Relaxed structures from a DFT study of these cases:
- an O vacancy with added H near the interface of amorphous Al2O3 on amorphous InGa3Zn2O8
- an O vacancy near the interface of amorphous Al2O3 on amorphous InGa3Zn2O8

They can include metastable forms and reference structures, such as a clean host or a free molecule. Learned potentials proposed many of the starting structures, and made any amorphous part.

A periodic cell (Al52Ga30In10O157Zn20, charge +2), relaxed in r2SCAN:
269
Lattice="11 0 0 0 11 0 0 0 25.3497" pbc="T T T"
O 7.862 9.405 0.203
Ga 8.281 3.979 0.254
O 0.291 9.921 0.28
In 2.499 3.886 0.408
O 5.466 7.151 0.368
Zn 7.572 0.349 0.664
Zn 3.627 0.688 0.72
Ga 5.507 5.242 0.909
Ga 9.579 9.114 0.934
Ga 3.428 7.334 0.966
O 3.654 5.457 1.137
O 8.909 5.541 1.083
O 5.89 3.252 1.155
O 1.524 7.744 1.185
In 10.986 6.211 1.311
O 8.979 2.894 1.583
O 3.043 2.32 1.676
Zn 10.916 2.878 1.725
O 3.311 10.098 1.723
O 0.39 1.011 1.767
Zn 1.458 9.712 1.906
O 6.287 0.393 2.147
O 9.012 10.594 2.106
O 0.766 4.471 2.345
O 9.865 7.831 2.346
Ga 6.087 2.141 2.586
O 6.015 5.593 2.709
Zn 8.277 6.465 2.729
O 3.978 7.818 2.719
O 7.203 8.079 2.87
Ga 10.322 0.38 3.17
Zn 8.704 3.765 3.259
Ga 5.641 7.34 3.366
Ga 3.894 9.894 3.439
In 7.315 10.059 3.431
Ga 2.87 2.044 3.462
O 0.42 9.851 3.617
O 4.697 2.594 3.824
Zn 4.81 4.629 3.849
O 0.956 6.737 3.809
O 7.343 2.5 3.88
Ga 10.729 8.095 3.976
O 2.921 0.37 4.128
Ga 1.304 4.833 4.08
Zn 2.799 7.161 4.232
O 10.078 1.885 4.263
O 8.712 5.335 4.272
O 5.466 9.754 4.381
O 1.811 2.982 4.589
O 3.15 5.266 4.623
O 8.71 10.698 4.889
O 3.006 8.909 4.994
Ga 8.374 1.568 5.149
Zn 1.673 10.36 5.146
O 5.266 7.244 5.177
Ga 5.528 2.514 5.529
O 5.958 4.314 5.552
O 10.09 8.029 5.66
O 0.572 4.755 5.824
Zn 10.738 2.962 5.88
O 6.687 1.166 5.977
Ga 4.639 8.844 5.971
In 7.854 5.061 6.219
O 8.785 2.925 6.434
Zn 4.846 5.849 6.378
In 2.478 3.868 6.538
O 4.113 2.447 6.722
Zn 10.841 6.378 6.66
In 9.213 9.614 6.691
O 0.753 10.282 6.773
O 4.593 10.447 6.986
Ga 6.375 10.857 7.227
O 7.177 9.227 7.326
O 0.993 2.528 7.452
O 9.246 5.8 7.49
O 6.35 6.04 7.626
O 1.408 7.088 7.589
O 3.694 5.088 7.708
Zn 1.526 0.679 7.818
O 4.285 8.088 7.784
Ga 0.988 8.794 7.926
O 9.049 0.334 7.961
Ga 4.514 1.922 8.435
In 8.162 2.239 8.423
O 10.197 8.945 8.507
O 6.211 1.147 8.596
Zn 3.005 6.694 8.725
Ga 3.921 9.817 8.677
In 6.195 7.826 8.81
O 3.221 0.727 8.887
Ga 5.514 4.827 8.919
O 7.194 3.999 9.005
O 2.16 9.45 9.154
Ga 0.441 2.79 9.264
Zn 8.88 5.135 9.253
O 9.713 3.263 9.499
O 0.398 0.878 9.65
O 4.574 3.286 9.655
Ga 9.75 10.909 9.694
O 1.712 3.998 9.818
O 4.843 6.282 9.906
O 7.825 7.254 9.94
Ga 9.537 7.893 9.874
O 5.363 9.684 9.93
O 10.231 6.276 10.297
Zn 6.524 0.371 10.424
O 8.369 1.015 10.413
Zn 2.087 0.108 10.469
Ga 3.157 3.339 10.826
O 2.366 6.938 10.803
O 9.761 9.444 10.952
In 0.869 5.456 11.221
O 2.526 1.779 11.552
In 9.117 2.614 11.655
Zn 7.683 6.246 11.666
Ga 4.202 6.386 11.707
O 2.838 9.961 11.783
O 5.501 0.981 11.911
O 10.966 3.656 11.928
Zn 4.694 10.199 12.009
O 8.141 4.47 12.123
O 3.468 4.655 12.077
Ga 2.175 8.327 12.105
O 5.909 6.773 12.342
O 10.417 1.18 12.583
Ga 9.757 8.911 12.739
Ga 1.25 1.53 12.803
O 8.304 7.778 12.902
O 0.528 8.209 12.984
O 3.469 7.484 13.147
Ga 6.166 1.758 13.416
O 0.784 5.608 13.389
O 7.964 2.159 13.489
Ga 6.554 8.034 13.516
Al 0.06 4.052 13.644
O 5.85 9.764 13.567
O 5.882 3.564 13.773
Al 7.741 4.004 13.799
Zn 4.092 4.181 13.809
O 1.173 0.063 13.973
O 1.224 2.81 14.124
O 9.549 9.932 14.213
Ga 10.345 0.577 14.347
Al 0.66 7.042 14.369
O 9.561 4.051 14.565
O 7.399 5.511 14.795
O 5.205 1.169 15.002
Al 3.718 7.575 15.014
O 3.443 9.493 14.986
Al 5.032 10.37 15.038
O 5.672 7.589 15.144
O 4.144 5.691 15.151
O 10.222 7.269 15.291
O 2.046 6.876 15.417
Al 1.956 10.417 15.422
O 3.266 3.415 15.609
Al 5.833 5.664 15.72
Al 8.724 6.398 15.687
O 10.454 1.727 15.936
Al 1.612 2.567 15.883
Al 2.535 5.17 15.944
Al 9.623 9.145 15.879
O 8.142 8.057 16.03
O 2.352 0.991 16.121
Al 4.744 2.528 16.191
O 0.831 4.244 16.174
O 0.507 9.625 16.163
Al 9.913 3.614 16.318
O 5.821 3.936 16.536
O 8.713 10.531 16.502
O 5.575 9.813 16.632
Al 6.536 8.226 16.701
O 8.223 2.681 16.75
O 8.947 5.09 16.925
Al 8.978 1.118 16.954
O 3.994 7.677 17.129
O 6.587 6.312 17.209
Al 7.386 4.117 17.352
O 2.761 10.126 17.559
O 4.413 1.718 17.749
O 2.661 5.271 17.698
Al 4.251 9.297 17.714
O 1.634 2.536 17.897
Al 1.015 9.525 17.9
Al 2.636 0.935 17.98
O 10.363 3.446 18.199
Al 1.189 4.346 18.267
Al 2.883 6.912 18.268
O 1.443 7.881 18.386
O 6.745 8.455 18.466
O 10.3 9.078 18.459
O 9.475 0.955 18.644
O 0.121 5.719 18.61
O 0.933 0.224 18.659
Al 0.033 1.867 18.71
Al 7.229 6.752 18.847
Al 9.481 5.004 18.956
O 7.558 4.548 19.068
O 8.953 6.774 19.083
Al 10.718 7.4 19.055
Al 4.896 1.58 19.441
Al 9.518 10.338 19.406
O 4.589 9.393 19.465
Al 6.383 9.673 19.721
O 3.312 0.79 19.833
O 3.58 6.751 19.902
O 6.059 0.446 20.139
O 1.894 4.26 20.093
O 6.083 6.324 20.123
O 5.887 2.84 20.232
O 8.065 9.939 20.212
O 0.531 1.917 20.396
Al 1.004 0.165 20.544
Al 6.239 4.586 20.495
O 1.915 9.607 20.537
O 9.844 4.682 20.698
O 0.092 7.409 20.797
Al 3.592 10.129 20.789
Al 2.963 5.435 20.868
O 10.399 10.496 20.917
Al 4.991 7.452 20.991
Al 1.397 3.064 21.302
O 6.255 8.748 21.319
O 4.406 4.571 21.427
Al 6.746 1.649 21.454
Al 0.087 5.76 21.596
Al 1.618 8.108 21.564
O 3.612 8.467 21.841
O 8.358 2.38 21.939
Al 7.724 9.591 21.904
O 7.225 4.85 22.025
O 1.873 6.29 21.965
Al 8.899 4.224 22.117
O 1.159 0.326 22.332
O 2.758 2.454 22.291
O 0.529 4.038 22.446
O 4.024 10.976 22.406
O 7.057 0.117 22.621
Al 4.243 3.326 22.646
Al 10.671 10.236 22.671
O 5.696 2.33 22.81
O 5.148 6.718 22.782
O 9.147 9.074 22.802
O 9.808 5.933 22.878
Al 2.6 0.838 23.068
O 0.814 8.813 23.072
Al 6.586 5.855 23.334
Al 4.239 8.093 23.464
Al 5.465 10.933 23.472
Al 8.801 1.788 23.568
Al 9.319 7.46 23.578
O 10.077 0.592 23.93
O 9.321 3.602 23.935
O 7.588 7.188 23.937
O 5.491 9.238 24.045
Al 0.081 4.037 24.11
O 4.153 3.54 24.399
O 2.93 8.024 24.598
O 2.201 0.589 24.728
Al 5.771 2.598 24.737
O 6.646 4.681 24.722
O 7.568 1.942 24.835
Al 1.093 8.396 24.803
O 5.165 0.891 24.913
O 0.952 5.231 25.032
O 10.31 7.714 25.027
Al 6.643 8.273 25.017
O 0.611 2.656 25.1
Al 0.497 0.788 25.268

A periodic cell (Al52Ga30In10O157Zn20), relaxed in r2SCAN:
269
Lattice="11 0 0 0 11 0 0 0 25.3497" pbc="T T T"
O 7.874 9.381 0.208
Ga 8.339 3.938 0.286
O 0.299 9.931 0.298
In 2.529 3.9 0.422
O 5.598 7.208 0.648
Zn 7.529 0.319 0.65
Zn 3.615 0.666 0.675
Ga 9.594 9.108 0.929
Ga 5.543 5.254 0.954
Ga 3.463 7.364 0.979
O 3.689 5.484 1.115
O 8.962 5.509 1.115
O 5.821 3.206 1.198
O 1.541 7.749 1.174
In 0.011 6.217 1.251
O 8.996 2.855 1.634
O 3.013 2.285 1.663
Zn 10.938 2.89 1.711
O 3.297 10.092 1.72
O 0.367 1.011 1.786
Zn 1.444 9.703 1.925
O 8.989 10.564 2.126
O 6.271 0.345 2.154
O 0.807 4.481 2.311
O 9.875 7.803 2.321
Ga 6.038 2.087 2.61
O 5.995 5.523 2.787
Zn 8.309 6.379 2.775
O 3.948 7.81 2.766
O 7.264 7.988 3.079
Ga 10.281 0.384 3.174
Ga 2.819 1.996 3.444
Zn 8.712 3.614 3.352
Ga 5.629 7.294 3.368
Ga 3.851 9.846 3.449
In 7.288 10.011 3.444
O 0.372 9.832 3.612
O 7.271 2.403 3.947
O 4.643 2.518 3.853
Zn 4.78 4.559 3.903
O 0.944 6.717 3.85
Ga 10.703 8.069 3.971
O 2.853 0.326 4.12
Ga 1.272 4.804 4.074
O 9.976 1.862 4.3
O 8.682 5.217 4.321
Zn 2.794 7.129 4.299
O 5.426 9.73 4.379
O 1.754 2.941 4.559
O 3.106 5.21 4.658
O 8.653 10.65 4.927
O 2.96 8.898 5.029
Ga 8.273 1.479 5.248
O 5.161 7.198 5.178
Zn 1.61 10.329 5.152
Ga 5.449 2.403 5.574
O 5.867 4.216 5.615
O 10.017 7.962 5.641
O 0.5 4.682 5.806
Zn 10.635 2.921 5.909
Ga 4.63 8.835 5.989
O 6.61 1.092 6.119
In 7.758 4.962 6.24
Zn 4.75 5.825 6.407
O 8.707 2.825 6.532
In 2.4 3.816 6.534
Zn 10.721 6.29 6.62
O 3.999 2.389 6.732
In 9.062 9.513 6.694
O 0.528 10.257 6.691
O 4.516 10.424 7.005
O 7.024 9.099 7.185
Ga 6.3 10.774 7.441
O 0.898 2.447 7.457
O 9.171 5.672 7.501
O 1.304 7.01 7.509
O 6.268 5.961 7.637
O 3.594 5.048 7.737
Zn 1.427 0.565 7.779
O 4.184 8.014 7.782
Ga 0.809 8.706 7.781
O 8.726 0.188 8.079
Ga 4.376 1.88 8.456
In 7.988 2.192 8.539
O 10.06 8.811 8.478
O 6.066 1.155 8.716
Zn 2.873 6.671 8.723
Ga 3.816 9.75 8.676
In 6.142 7.762 8.788
O 3.079 0.696 8.895
O 1.987 9.469 8.916
Ga 5.391 4.78 8.952
O 7.076 3.976 9.102
Ga 0.311 2.711 9.244
Zn 8.75 5.107 9.29
O 9.598 3.193 9.579
O 5.474 9.678 9.605
O 0.171 0.817 9.66
O 4.418 3.252 9.672
Ga 9.51 10.876 9.782
O 1.568 3.906 9.859
O 4.809 6.265 9.932
Ga 9.474 7.846 9.94
O 7.766 7.181 9.962
O 10.13 6.201 10.343
Zn 1.82 10.998 10.362
Zn 6.235 0.227 10.585
O 8.159 0.968 10.566
O 2.251 6.853 10.743
Ga 3.016 3.253 10.87
O 9.725 9.422 10.989
In 0.753 5.351 11.253
O 2.955 9.786 11.297
O 2.303 1.679 11.544
Zn 7.703 6.2 11.747
Ga 4.227 6.369 11.717
In 9.115 2.531 11.753
O 5.21 1.064 12.006
Ga 2.184 8.308 11.974
O 10.922 3.535 12.119
O 3.473 4.611 12.053
O 8.103 4.389 12.2
O 5.934 6.794 12.384
Zn 3.572 0.192 12.478
Ga 9.782 9.021 12.845
O 10.166 0.978 12.922
Ga 0.948 1.417 12.907
O 8.379 7.79 12.911
O 0.569 8.268 12.965
O 3.453 7.49 13.075
O 0.739 5.602 13.347
Ga 6.085 1.755 13.441
Ga 6.614 8.164 13.443
O 1.937 10.974 13.549
O 7.894 2.045 13.566
O 6.224 9.93 13.672
Zn 4.096 4.203 13.784
O 5.909 3.562 13.896
Al 0.141 4.032 13.897
Al 7.778 3.992 13.898
O 1.286 2.704 14.106
Al 0.763 7.051 14.291
O 9.608 9.87 14.454
Ga 9.098 0.737 14.715
O 9.519 3.888 14.65
O 7.505 5.559 14.82
O 3.654 9.501 14.946
O 5.231 1.191 15.029
Al 3.803 7.61 14.957
Al 5.237 10.38 15.035
O 4.208 5.763 15.081
O 5.815 7.619 15.125
Al 2.161 10.501 15.226
O 10.37 7.221 15.318
O 2.127 6.941 15.358
O 3.301 3.486 15.51
Al 5.893 5.775 15.668
Al 8.803 6.459 15.731
O 0.865 4.39 15.822
Al 1.546 2.577 15.882
Al 2.548 5.194 15.863
Al 10.041 8.935 15.952
O 0.785 9.617 15.993
O 2.405 1.028 16.05
Al 4.81 2.694 16.088
O 8.365 8.172 16.153
O 10.82 2.006 16.354
Al 9.9 3.569 16.448
O 5.856 4.11 16.526
O 5.723 9.77 16.61
Al 6.705 8.249 16.709
O 8.18 2.847 16.966
O 9.046 5.181 16.962
O 4.051 7.692 17.085
O 6.731 6.386 17.199
Al 8.111 1.137 17.334
Al 7.386 4.382 17.387
O 2.97 10.235 17.526
O 4.498 1.933 17.617
O 2.649 5.304 17.618
Al 4.374 9.3 17.663
Al 1.238 9.655 17.73
O 1.787 2.675 17.823
Al 2.829 1.097 17.887
O 10.302 9.141 18.073
Al 2.869 6.946 18.16
O 6.727 0.557 18.314
Al 0.055 1.837 18.286
O 10.47 3.581 18.273
O 1.511 8.037 18.326
O 9.482 0.83 18.411
Al 1.283 4.367 18.398
O 1.029 0.242 18.522
O 6.914 8.534 18.483
O 0.253 5.828 18.592
Al 9.601 5.118 18.944
Al 7.342 6.82 18.929
Al 10.841 7.504 18.991
O 7.611 4.79 19.103
O 9.086 6.909 19.102
Al 5.335 1.548 19.151
Al 9.624 10.323 19.304
O 4.731 9.368 19.436
Al 6.566 10.016 19.508
O 3.536 0.969 19.618
O 3.558 6.808 19.777
O 0.586 1.941 20.141
O 1.95 4.324 20.128
O 6.067 6.432 20.12
O 6.131 2.848 20.169
O 8.17 10.19 20.24
Al 1.11 0.228 20.409
Al 6.271 4.66 20.523
O 5.766 0.397 20.571
Al 4.987 7.812 20.569
O 2.246 9.822 20.594
O 9.912 4.797 20.678
O 0.284 7.537 20.723
O 10.611 10.328 20.736
Al 3.922 10.558 20.67
Al 3.056 5.516 20.861
Al 1.373 3.03 21.217
O 6.356 8.808 21.259
O 4.488 4.586 21.368
Al 6.725 1.714 21.542
Al 1.835 8.227 21.525
Al 0.176 5.862 21.559
O 3.74 8.282 21.832
Al 7.739 9.667 21.878
O 8.4 2.394 21.957
O 7.312 4.891 22.032
O 1.934 6.314 21.97
Al 8.999 4.247 22.098
O 1.09 0.502 22.233
O 2.776 2.483 22.237
O 0.485 3.971 22.398
O 4.006 10.988 22.482
Al 4.242 3.38 22.642
Al 10.741 10.256 22.561
O 7.12 0.154 22.75
O 9.205 9.107 22.719
O 5.732 2.45 22.848
O 9.907 6.005 22.841
Al 2.561 0.866 23.03
O 0.938 8.916 23.037
O 5.114 6.442 23.308
Al 6.671 5.786 23.42
Al 9.357 7.505 23.539
Al 4.294 7.939 23.45
Al 5.473 10.852 23.502
Al 8.791 1.764 23.577
O 10.091 0.581 23.91
O 9.345 3.626 23.952
O 7.666 7.157 23.973
O 5.518 9.154 24.033
Al 0.118 4 24.081
O 4.126 3.495 24.411
O 2.983 8.058 24.614
O 2.172 0.574 24.69
Al 5.77 2.599 24.762
O 6.714 4.63 24.823
Al 1.15 8.444 24.778
O 5.206 0.861 24.921
O 7.594 1.96 24.881
O 0.985 5.205 24.995
O 10.363 7.747 24.981
Al 6.668 8.219 25.027
O 0.609 2.639 25.111
Al 0.48 0.781 25.263

A periodic cell (Al52Ga30HIn10O157Zn20, charge +3), relaxed in r2SCAN:
270
Lattice="11 0 0 0 11 0 0 0 25.3497" pbc="T T T"
O 7.88 9.409 0.197
Ga 8.297 3.984 0.255
O 0.305 9.922 0.264
In 2.51 3.892 0.416
O 5.474 7.143 0.358
Zn 7.604 0.357 0.678
Zn 3.633 0.692 0.73
Ga 5.516 5.237 0.913
Ga 9.595 9.116 0.934
Ga 3.442 7.334 0.967
O 3.665 5.459 1.148
O 8.924 5.547 1.074
O 5.895 3.252 1.155
O 1.54 7.746 1.184
In 0.003 6.212 1.317
O 8.994 2.896 1.578
O 3.047 2.322 1.679
Zn 10.931 2.873 1.733
O 3.317 10.097 1.721
O 0.404 1.005 1.768
Zn 1.464 9.712 1.906
O 6.298 0.394 2.143
O 9.024 10.597 2.104
O 0.782 4.469 2.342
O 9.875 7.836 2.346
Ga 6.093 2.141 2.586
O 6.029 5.593 2.708
Zn 8.286 6.475 2.716
O 3.993 7.821 2.718
O 7.206 8.086 2.847
Ga 10.332 0.38 3.174
Zn 8.711 3.776 3.248
Ga 5.654 7.339 3.365
Ga 3.902 9.897 3.436
In 7.323 10.061 3.43
Ga 2.875 2.043 3.465
O 0.427 9.85 3.619
O 4.703 2.595 3.822
Zn 4.813 4.629 3.838
O 0.958 6.739 3.805
O 7.355 2.51 3.869
Ga 10.732 8.097 3.982
O 2.924 0.369 4.129
Ga 1.312 4.837 4.078
Zn 2.803 7.164 4.216
O 10.087 1.89 4.258
O 8.729 5.349 4.26
O 5.473 9.764 4.381
O 1.816 2.986 4.589
O 3.158 5.272 4.619
O 8.718 10.704 4.886
O 3.014 8.906 4.989
Ga 8.381 1.577 5.138
Zn 1.679 10.354 5.147
O 5.292 7.25 5.178
Ga 5.532 2.522 5.526
O 5.969 4.318 5.543
O 10.101 8.039 5.672
O 0.58 4.762 5.824
Zn 10.745 2.968 5.867
O 6.695 1.175 5.963
Ga 4.646 8.848 5.96
In 7.865 5.074 6.197
O 8.787 2.94 6.425
Zn 4.859 5.846 6.362
In 2.484 3.869 6.53
O 4.119 2.451 6.721
Zn 10.845 6.38 6.66
In 9.224 9.631 6.693
O 0.759 10.281 6.78
O 4.593 10.457 6.978
Ga 6.376 10.867 7.205
O 7.186 9.242 7.332
O 0.993 2.529 7.442
O 9.244 5.811 7.487
O 6.359 6.033 7.626
O 1.393 7.096 7.618
O 3.704 5.087 7.693
Zn 1.536 0.687 7.806
O 4.293 8.099 7.771
Ga 0.988 8.806 7.945
O 9.055 0.354 7.956
Ga 4.517 1.932 8.434
In 8.158 2.256 8.404
O 10.2 8.99 8.549
O 6.214 1.157 8.578
Zn 3.019 6.702 8.689
Ga 3.923 9.825 8.661
In 6.204 7.828 8.787
O 3.222 0.738 8.891
Ga 5.508 4.831 8.915
O 7.188 4.002 9.047
Ga 0.434 2.788 9.245
Zn 8.869 5.15 9.245
O 2.172 9.457 9.165
O 9.71 3.273 9.495
O 0.398 0.885 9.655
O 4.568 3.291 9.661
Ga 9.755 10.907 9.686
O 1.711 3.991 9.807
O 4.813 6.298 9.876
O 7.826 7.283 9.944
Ga 9.545 7.91 9.902
O 5.35 9.691 9.934
O 10.221 6.281 10.317
Zn 6.534 0.362 10.386
O 8.368 1.018 10.41
Zn 2.087 0.12 10.464
Ga 3.151 3.337 10.829
O 2.34 6.971 10.808
O 9.755 9.459 10.995
In 0.879 5.445 11.19
O 2.517 1.789 11.588
In 9.102 2.628 11.622
Zn 7.673 6.28 11.657
Ga 4.163 6.422 11.666
O 5.485 0.999 11.849
O 2.8 9.996 11.822
O 10.993 3.604 11.912
Zn 4.681 10.206 11.937
O 8.211 4.513 12.115
O 3.417 4.691 12.057
Ga 2.145 8.352 12.11
O 5.882 6.788 12.295
O 10.363 1.151 12.554
Ga 1.2 1.525 12.786
Ga 9.719 8.938 12.779
O 8.269 7.812 12.942
O 0.497 8.226 13.022
O 3.445 7.505 13.144
Ga 6.132 1.813 13.325
O 0.78 5.581 13.368
O 7.94 2.191 13.546
Ga 6.487 8.043 13.5
O 5.825 9.807 13.527
O 5.893 3.627 13.581
Al 0.033 4.038 13.607
Al 7.708 4.064 13.753
Zn 4.169 4.316 13.763
O 1.099 0.069 13.997
O 1.097 2.744 14.184
Ga 10.273 0.609 14.314
Al 0.672 7.008 14.342
O 9.526 9.918 14.331
O 9.565 4.072 14.579
O 7.383 5.566 14.762
O 5.177 1.231 14.943
Al 3.739 7.605 15.007
O 3.419 9.525 14.987
Al 4.975 10.426 14.959
O 5.654 7.641 15.11
O 4.16 5.719 15.157
O 10.245 7.203 15.316
O 2.047 6.876 15.402
Al 1.921 10.419 15.415
O 3.255 3.445 15.57
Al 5.851 5.881 15.727
Al 8.714 6.332 15.703
O 10.138 1.667 15.924
Al 1.695 2.595 15.877
Al 2.572 5.202 15.934
Al 9.77 8.998 15.903
O 2.323 0.982 16.137
H 7.263 2.292 16.097
Al 4.698 2.538 16.177
O 0.844 4.229 16.198
O 8.22 7.992 16.155
O 0.507 9.608 16.216
Al 10.059 3.67 16.297
O 5.818 3.889 16.383
O 5.587 10.012 16.593
O 8.454 10.387 16.634
Al 7.151 9.192 16.804
O 7.731 2.37 16.942
O 8.885 4.934 16.878
Al 8.886 1.01 17.048
O 3.984 7.673 17.099
O 6.618 6.029 17.32
Al 7.215 4.251 17.418
O 2.803 10.091 17.579
O 4.376 1.741 17.75
O 2.699 5.264 17.691
Al 4.334 9.269 17.672
O 1.61 2.531 17.898
Al 2.642 0.9 17.995
Al 1.07 9.479 17.957
O 10.211 3.299 18.125
Al 1.285 4.331 18.31
Al 2.923 6.91 18.266
O 1.425 7.796 18.363
O 6.81 8.608 18.424
O 10.298 9.022 18.445
O 0.083 5.592 18.58
O 0.947 0.202 18.651
O 9.485 0.829 18.661
Al 0.014 1.822 18.71
Al 7.217 6.882 18.752
Al 9.428 4.888 18.97
O 8.936 6.704 18.99
Al 10.712 7.303 19.018
O 7.603 4.357 19.141
Al 4.881 1.593 19.448
O 4.626 9.384 19.448
Al 9.554 10.244 19.481
O 3.307 0.765 19.834
Al 6.383 9.711 19.802
O 3.612 6.738 19.895
O 6.081 0.472 20.124
O 1.938 4.239 20.09
O 6.148 6.358 20.075
O 5.825 2.854 20.268
O 8.083 9.916 20.273
O 0.538 1.909 20.384
Al 1.047 0.156 20.546
Al 6.286 4.597 20.484
O 1.923 9.567 20.483
O 9.86 4.651 20.705
O 0.084 7.367 20.758
Al 3.601 10.089 20.785
Al 2.982 5.438 20.88
O 10.456 10.46 20.937
Al 5.021 7.424 21.004
Al 1.414 3.046 21.307
O 6.257 8.748 21.344
O 4.428 4.611 21.449
Al 6.74 1.667 21.468
Al 1.606 8.09 21.547
Al 0.089 5.74 21.604
O 3.621 8.454 21.829
O 8.36 2.379 21.94
O 1.871 6.287 21.949
O 7.237 4.865 22.027
Al 7.729 9.577 21.969
Al 8.899 4.217 22.127
O 1.212 0.309 22.319
O 2.791 2.451 22.276
O 0.559 4.034 22.446
O 4.05 10.963 22.39
O 7.056 0.118 22.627
Al 4.264 3.345 22.648
Al 10.704 10.233 22.696
O 5.711 2.344 22.826
O 5.17 6.725 22.779
O 9.174 9.072 22.825
O 9.814 5.929 22.874
Al 2.641 0.84 23.069
O 0.83 8.795 23.059
Al 6.599 5.856 23.348
Al 4.253 8.095 23.462
Al 5.473 10.93 23.486
Al 8.814 1.788 23.571
Al 9.333 7.452 23.595
O 10.106 0.599 23.912
O 9.337 3.598 23.928
O 7.6 7.195 23.94
O 5.506 9.236 24.049
Al 0.099 4.03 24.113
O 4.161 3.553 24.401
O 2.943 8.019 24.592
O 2.219 0.591 24.721
Al 5.779 2.599 24.743
O 6.663 4.678 24.725
O 7.581 1.936 24.836
Al 1.11 8.387 24.802
O 5.158 0.898 24.909
O 0.963 5.233 25.028
O 10.332 7.708 25.031
Al 6.656 8.273 25.034
O 0.626 2.654 25.102
Al 0.519 0.791 25.271
